[GGA-PBEsol] (1 0 1) MgTiIn2 surface (#123): E_surf = 1.19 J m⁻²
[BSE on r2SCAN] Sn2Sb2Te4S (#164): linear dichroism at the S 1s absorption edge = 0.13 Mb, Bethe-Salpeter exciton binding energy Eb of the first S 1s absorption peak = -1.1 eV
[r²SCAN] Fe5B3 (I4/mcm): average volume per atom = 9.0 Å^3/atom
[Boltzmann equation in r2SCAN, with Ag's mass set to 27] 2H delafossite silver aluminum oxide, temperature: 300, mass of: Ag, mass: 27.0: coherence fraction κC/(κP + κC) at 300 K from r2SCAN BTE calculations with one element's mass modified = 1.00 %, four-phonon contribution to the total scattering rate of heat-carrying phonons at 300 K with one element's mass modified (BTE, r2SCAN) = 8.8 %, mean free path above which phonons carry half of the heat at 300 K (Boltzmann transport equation, r²SCAN, altered mass for one element) = 33.1 nm, lattice thermal conductivity along the a axis at 300 K from the Boltzmann transport equation in r2SCAN with the atomic mass of one element changed = 52.48 W/(m·K), r2SCAN lattice thermal conductivity κ_lat in the b direction at 300 K from the Boltzmann transport equation with one element's mass altered = 52.48 W/(m·K), phonon thermal conductivity in the c direction at 300 K from the BTE with r2SCAN force constants and one element assigned a different mass = 47.41 W/(m·K)